Calculated properties

Crystal & Space group & System & Theory & Result \\
\hline
AlB2-type zirconium diboride & - & - & HSE & density of states within about 0.4 eV of the Fermi level 0.080 states/eV per atom \\
TiNb2Al2 & P4/mbm & Mn substituting for Ti, 1 in 6 & r²SCAN & substitution energy 0.72 eV \\